Simulation summary

adsorbate-free Al(111), reaction AlMe3 → AlMe2* + Me* (dissociative adsorption), cell cross-section 1.10 nm² parallel to the surface by RPBE//r2SCAN+rVV10 (remark: not checked against measurements) -> E_ads before reaction (negative = bound) 0.17 eV, reaction energy with the separated reactants as the zero of energy, to the product 0.28 eV